[DFT-r2SCAN] monoclinic Nb3ZrCN3 (No. 6), +2.4% biaxial strain in the (001) plane: near-Fermi-level density of states (DOS, window half-width ≈ 0.2 eV) = 0.417 states/eV per atom
[LAK] trigonal TaMoS2Se2 (No. 156): near-Fermi-level density of states (DOS, window half-width ≈ 0.2 eV) = 0.397 states/eV per atom